1. W$_{2}$Pt$_{4}$Ni$_{3}$ in No. 12, +2.4% uniaxial deformation along [100]: DFT-r2SCAN lattice constant a 8.818 Å, lattice constant b 3.738 Å, lattice constant c 7.996 Å, density 17.70 g/cm³, mean distance to the nearest neighbour 2.605 Å, shortest distance from Pt to its first shell of neighbours 2.598 Å
2. LaZnGa3 in I-4m2: DFT-r2SCAN energy of formation -0.59 eV per atom
3. ThCu$_{2}$As$_{2}$ in No. 164: DFT-HSE06 (remark: doubtful: it includes the strain energy of another functional's geometry) energy of formation -0.82 eV per atom
4. Cs2CaCd2Te4 in C2/m: PET-OMat-S (machine-learned potential) volume 39.7 Å³ per atom